Computed values

When tetragonal Co2Ni4B in I4/mmm, tetragonal is calculated with DFT (r2SCAN), the heat of formation is -0.05 eV per atom. When monoclinic Zn3CoTe5 in P21/c, monoclinic is calculated with r²SCAN+rVV10, the calculated E_g is 0.00 eV. When orthorhombic La3Ga2P in Cmmm, orthorhombic is calculated with SCAN (remark: the magnetic order is undecided), the magnetic moment is 0.07 Bohr magnetons per atom. We ran DFT (r2SCAN) on NaV3O6 in P21/c and found that its density is 4.39 g/cm3, its formation energy ΔE_cp relative to the most competing phases is 18 meV per atom and its E_coh per atom is 5.80 eV per atom. We ran r²SCAN+U on NiGaCrO4 in Imma and found that its density is 5.74 g/cm3 and its formation energy ΔE_cp relative to the most competing phases is 5 meV per atom. When orthorhombic Fe8Ti3O16 in Cmc21, orthorhombic is calculated with r²SCAN+U, the magnetic moment is 0.67 Bohr magnetons per atom. When the (110) facet of cubic La6Ni23 in Fm-3m, cubic is calculated with DFT (r2SCAN), the surface energy per unit area is 1.41 J m⁻². When thiospinel CuV2S4 is calculated with r²SCAN+rVV10, the volume is 16.9 Å³ per atom. We ran DFT (r2SCAN) on epsilon-FeSi-type nickel monosilicide (spin polarisation off) and found that its heat of formation is -0.37 eV per atom. Experiment gives NiSi (Pnma) a formation enthalpy of -89.6 kJ/mol (298 K). We ran DFT (r2SCAN) on the (10-10) facet of hexagonal LaHg2 in P63/mmc, hexagonal and found that its surface energy per unit area is 0.79 J m⁻². We ran r²SCAN+rVV10 on tetragonal Ga5As4P in I-4, tetragonal and found that its density is 5.13 g/cm3, its formation energy ΔE_cp relative to the most competing phases is 2 meV per atom and its E_coh per atom is 3.55 eV per atom. We ran r²SCAN+rVV10 on orthorhombic AsTeO4Br in Pmn21, orthorhombic and found that its density is 4.30 g/cm3 and its E_coh per atom is 3.65 eV per atom. When the (01-18) surface of HfTi2C2 in R-3m is calculated with DFT (r2SCAN), the surface energy per unit area is 1.95 J m⁻². We ran DFT (PBEsol) on VPdGe in Pnma and found that its volume is 14.5 Å³ per atom. We ran DFT (r2SCAN) on the (210) facet of cubic LiMn2Ga in Fm-3m, cubic and found that its surface energy per unit area is 1.43 J m⁻². When cubic RbBaHgSb in F-43m, cubic is calculated with DFT (r2SCAN), the heat of formation is -0.78 eV per atom. We ran hybrid DFT (HSE06) on rhombohedral Mg3MnO4 in R-3m, rhombohedral and found that its volume is 9.7 Å³ per atom. We ran DFT (PBEsol) on orthorhombic Ti3Mn4AlH in Pmmm, orthorhombic and found that its heat of formation is -0.26 eV per atom. We ran r²SCAN+rVV10 on trigonal MgCu2As2 in P-3m1, trigonal and found that its first-step O2 uptake by mass is 2.7 %. When cubic Co7Ge2 in Im-3m, cubic is calculated with DFT (r2SCAN), the G-modulus is 79 GPa and the Young modulus is 208 GPa. When orthorhombic ZrNiAg2 in Pmmm, orthorhombic is calculated with DFT (r2SCAN), the magnetic moment is 0.00 Bohr magnetons per atom. When Ti4VNi2Cu in P4/mmm is calculated with DFT (r2SCAN), the volume is 14.1 Å³ per atom. We ran r²SCAN+rVV10 on AgMoPO4F2 in I-4 and found that its energetic preference for ferromagnetism over the lowest-lying alternative ordering is -3.6 meV per magnetic atom. When tetragonal MgCrAs in P4/nmm, tetragonal is calculated with hybrid DFT (HSE06), the calculated E_g is 0.00 eV.